DFT results

According to r2SCAN, harmonic, Li3Al2(AsO4)3 (#230) (element: Li) has a lowest zone-centre optical mode frequency calculated with r2SCAN (negative if imaginary) of -26 cm-1, a highest q = 0 phonon frequency from the analytic part of the r2SCAN dynamical matrix of 959 cm-1, a lowest phonon frequency at cell-doubling wave vectors from r2SCAN (negative values denote imaginary modes) of -42 cm-1, a r2SCAN most negative phonon frequency (0 if no imaginary modes) of -42 cm-1 and a highest lattice vibrational frequency from the r2SCAN meta-GGA of 959 cm-1.

At the r2SCAN+rVV10, harmonic level, AgScS2 (R3m) (element: Ag) shows a lowest zone-centre optical mode frequency calculated with r2SCAN (negative if imaginary) of 41 cm-1, a highest q = 0 phonon frequency from the analytic part of the r2SCAN dynamical matrix of 374 cm-1, a lowest phonon frequency at cell-doubling wave vectors from r2SCAN (negative values denote imaginary modes) of 14 cm-1, a r2SCAN most negative phonon frequency (0 if no imaginary modes) of 0 cm-1, a highest lattice vibrational frequency from the r2SCAN meta-GGA of 406 cm-1 and an avg. phonon freq. (DFT, r2SCAN) of 191 cm-1.

At the r2SCAN, harmonic level, AlAsO4 (#65) shows a lowest zone-centre optical mode frequency calculated with r2SCAN (negative if imaginary) of 182 cm-1, a highest q = 0 phonon frequency from the analytic part of the r2SCAN dynamical matrix of 855 cm-1, a lowest phonon frequency at cell-doubling wave vectors from r2SCAN (negative values denote imaginary modes) of 149 cm-1, a r2SCAN most negative phonon frequency (0 if no imaginary modes) of 0 cm-1, a highest lattice vibrational frequency from the r2SCAN meta-GGA of 928 cm-1 and an avg. phonon freq. (DFT, r2SCAN) of 489 cm-1.

At the r2SCAN, harmonic level, ordered Ni2BeGe0.5Si0.5 (#123) shows a lowest zone-centre optical mode frequency calculated with r2SCAN (negative if imaginary) of 143 cm-1, a highest q = 0 phonon frequency from the analytic part of the r2SCAN dynamical matrix of 419 cm-1, a lowest phonon frequency at cell-doubling wave vectors from r2SCAN (negative values denote imaginary modes) of 54 cm-1, a r2SCAN most negative phonon frequency (0 if no imaginary modes) of 0 cm-1, a highest lattice vibrational frequency from the r2SCAN meta-GGA of 428 cm-1 and an avg. phonon freq. (DFT, r2SCAN) of 246 cm-1.

At the r2SCAN+rVV10, harmonic level, ordered BaGe2Te1.5Se3.5 (#155) shows a lowest zone-centre optical mode frequency calculated with r2SCAN (negative if imaginary) of 11 cm-1, a highest q = 0 phonon frequency from the analytic part of the r2SCAN dynamical matrix of 312 cm-1, a lowest phonon frequency at cell-doubling wave vectors from r2SCAN (negative values denote imaginary modes) of 21 cm-1, a r2SCAN most negative phonon frequency (0 if no imaginary modes) of 0 cm-1, a highest lattice vibrational frequency from the r2SCAN meta-GGA of 312 cm-1 and an avg. phonon freq. (DFT, r2SCAN) of 129 cm-1.

According to r2SCAN, harmonic, WO3 (#197) has a lowest zone-centre optical mode frequency calculated with r2SCAN (negative if imaginary) of 59 cm-1, a highest q = 0 phonon frequency from the analytic part of the r2SCAN dynamical matrix of 1044 cm-1, a lowest phonon frequency at cell-doubling wave vectors from r2SCAN (negative values denote imaginary modes) of 66 cm-1, a r2SCAN most negative phonon frequency (0 if no imaginary modes) of 0 cm-1, a highest lattice vibrational frequency from the r2SCAN meta-GGA of 1075 cm-1 and an avg. phonon freq. (DFT, r2SCAN) of 404 cm-1.

According to r2SCAN, harmonic, Nb6InSi (#210) has a lowest zone-centre optical mode frequency calculated with r2SCAN (negative if imaginary) of 99 cm-1, a highest q = 0 phonon frequency from the analytic part of the r2SCAN dynamical matrix of 297 cm-1, a lowest phonon frequency at cell-doubling wave vectors from r2SCAN (negative values denote imaginary modes) of 67 cm-1, a highest lattice vibrational frequency from the r2SCAN meta-GGA of 297 cm-1, an avg. phonon freq. (DFT, r2SCAN) of 162 cm-1 and an ω_upper/ω_lower of the lowest phonon gap (r2SCAN, 1 if none) of 1.33.

At the harmonic phonons (r2SCAN+rVV10, with PBEsol+U's Born charges) level, Tb4FeCr3O12 (#2) (element: Tb) shows a lowest zone-centre optical mode frequency calculated with r2SCAN (negative if imaginary) of 90 cm-1, a highest q = 0 phonon frequency from the analytic part of the r2SCAN dynamical matrix of 698 cm-1, a lowest phonon frequency at cell-doubling wave vectors from r2SCAN (negative values denote imaginary modes) of 70 cm-1, a r2SCAN most negative phonon frequency (0 if no imaginary modes) of 0 cm-1, a highest lattice vibrational frequency from the r2SCAN meta-GGA of 701 cm-1 and an avg. phonon freq. (DFT, r2SCAN) of 356 cm-1.

At the r2SCAN, harmonic level, Sm2BeO4 (Pna21) shows a lowest zone-centre optical mode frequency calculated with r2SCAN (negative if imaginary) of 44 cm-1, a highest q = 0 phonon frequency from the analytic part of the r2SCAN dynamical matrix of 912 cm-1, a lowest phonon frequency at cell-doubling wave vectors from r2SCAN (negative values denote imaginary modes) of 33 cm-1, a r2SCAN most negative phonon frequency (0 if no imaginary modes) of 0 cm-1, a highest lattice vibrational frequency from the r2SCAN meta-GGA of 928 cm-1 and an avg. phonon freq. (DFT, r2SCAN) of 378 cm-1.

At the r2SCAN, harmonic level, Li2SnF6 (#162) (element: Sn) shows a lowest zone-centre optical mode frequency calculated with r2SCAN (negative if imaginary) of 175 cm-1, a highest q = 0 phonon frequency from the analytic part of the r2SCAN dynamical matrix of 572 cm-1, a lowest phonon frequency at cell-doubling wave vectors from r2SCAN (negative values denote imaginary modes) of 90 cm-1, a r2SCAN most negative phonon frequency (0 if no imaginary modes) of 0 cm-1, a highest lattice vibrational frequency from the r2SCAN meta-GGA of 630 cm-1 and an avg. phonon freq. (DFT, r2SCAN) of 311 cm-1.

At the r2SCAN, harmonic level, Pm3Pd20P6 (#225) shows a lowest zone-centre optical mode frequency calculated with r2SCAN (negative if imaginary) of 33 cm-1, a highest q = 0 phonon frequency from the analytic part of the r2SCAN dynamical matrix of 351 cm-1, a lowest phonon frequency at cell-doubling wave vectors from r2SCAN (negative values denote imaginary modes) of 33 cm-1, a r2SCAN most negative phonon frequency (0 if no imaginary modes) of 0 cm-1, a highest lattice vibrational frequency from the r2SCAN meta-GGA of 351 cm-1 and an avg. phonon freq. (DFT, r2SCAN) of 150 cm-1.

At the r2SCAN+rVV10, harmonic level, marcasite-type RuSb2 (element: Sb) shows a lowest zone-centre optical mode frequency calculated with r2SCAN (negative if imaginary) of 94 cm-1, a highest q = 0 phonon frequency from the analytic part of the r2SCAN dynamical matrix of 249 cm-1, a lowest phonon frequency at cell-doubling wave vectors from r2SCAN (negative values denote imaginary modes) of 60 cm-1, a r2SCAN most negative phonon frequency (0 if no imaginary modes) of 0 cm-1, a highest lattice vibrational frequency from the r2SCAN meta-GGA of 263 cm-1 and an avg. phonon freq. (DFT, r2SCAN) of 166 cm-1.

At the harmonic phonons (r2SCAN, with PBEsol's Born charges) level, BiMg30O32 (#123) shows a lowest zone-centre optical mode frequency calculated with r2SCAN (negative if imaginary) of 117 cm-1, a highest q = 0 phonon frequency from the analytic part of the r2SCAN dynamical matrix of 656 cm-1, a lowest phonon frequency at cell-doubling wave vectors from r2SCAN (negative values denote imaginary modes) of 93 cm-1, a r2SCAN most negative phonon frequency (0 if no imaginary modes) of 0 cm-1, a highest lattice vibrational frequency from the r2SCAN meta-GGA of 710 cm-1 and an avg. phonon freq. (DFT, r2SCAN) of 386 cm-1.

At the r2SCAN, harmonic level, Ni4SiB (Pnma) shows a lowest zone-centre optical mode frequency calculated with r2SCAN (negative if imaginary) of 74 cm-1, a highest q = 0 phonon frequency from the analytic part of the r2SCAN dynamical matrix of 566 cm-1, a lowest phonon frequency at cell-doubling wave vectors from r2SCAN (negative values denote imaginary modes) of 41 cm-1, a r2SCAN most negative phonon frequency (0 if no imaginary modes) of 0 cm-1, a highest lattice vibrational frequency from the r2SCAN meta-GGA of 632 cm-1 and an avg. phonon freq. (DFT, r2SCAN) of 267 cm-1.

According to r2SCAN, harmonic, Ca3MgNi8O16 (Pm) has a lowest zone-centre optical mode frequency calculated with r2SCAN (negative if imaginary) of 44 cm-1, a highest q = 0 phonon frequency from the analytic part of the r2SCAN dynamical matrix of 612 cm-1, a lowest phonon frequency at cell-doubling wave vectors from r2SCAN (negative values denote imaginary modes) of 22 cm-1, a r2SCAN most negative phonon frequency (0 if no imaginary modes) of -198 cm-1 and a highest lattice vibrational frequency from the r2SCAN meta-GGA of 612 cm-1.

At the r2SCAN, harmonic level, ZnAl4ON4 (R3m) shows a lowest zone-centre optical mode frequency calculated with r2SCAN (negative if imaginary) of 95 cm-1, a highest q = 0 phonon frequency from the analytic part of the r2SCAN dynamical matrix of 856 cm-1, a lowest phonon frequency at cell-doubling wave vectors from r2SCAN (negative values denote imaginary modes) of 56 cm-1, a r2SCAN most negative phonon frequency (0 if no imaginary modes) of 0 cm-1, a highest lattice vibrational frequency from the r2SCAN meta-GGA of 883 cm-1 and an avg. phonon freq. (DFT, r2SCAN) of 490 cm-1.